Simulation summary

| Formula | Case | Method | Remark | Result |
|---|---|---|---|---|
| an O vacancy with added 2 F near the interface of amorphous HfO2 on amorphous SiO2 (model 2) | 0.3 Å into the amorphous HfO2 from interface 1 | DFT-HSE06 | one site in one model; not checked against measurements | binding energy of 2 F relative to free atoms (positive = bound), in charge state 0 before and after 10.93 eV; total detachment energy of 2 F to free atoms, Fermi level at the conduction band edge of amorphous HfO₂ 10.93 eV |
| amorphous oxide with a metal composition of In:Ga:Zn = 2:3:1 | In atom (bonded to 6 O; 3.71 Å from the defect) at interstitial H (charge -1; as H on metal; nearest metals Ga at 1.7 Å, In at 1.9 Å, Ga at 2.8 Å, Ga at 3.0 Å and Ga at 3.0 Å) | DFT-r2SCAN | such values missed their lab check, which had only other elements; a learned potential made the glass; usually not the lowest form at this charge | indium-115 quadrupolar coupling C_Q -168 MHz; asymmetry parameter η of the electric field gradient tensor 0.24 |